Crystal & Symmetry & Case & Functional & CBM depth below vacuum [eV] \\
\hline
Ti$_7$HfBa$_8$O$_{24}$ & I4mm & (100) slab, terminated by HfTi$_7$O$_{16}$ over Ba$_8$O$_8$, from the bulk band edges & hybrid DFT (HSE06) & 3.95 \\
AgY$_3$O$_6$ & P$\bar{1}$ & (01$\bar{1}$) slab, terminated by half a plane of AgO$_2$ over Y, from the bulk band edges & hybrid DFT (HSE06) & 4.20 \\
Fe$_4$CaO$_6$ & Cmcm & (001) slab, terminated by half a plane of O over Fe, from the bulk band edges & r2SCAN+U & 3.59 \\
TaMg$_2$N$_3$ & Cmc2$_1$ & (100) slab, terminated by Mg over N, from the bulk band edges & DFT (r2SCAN) & 1.55 \\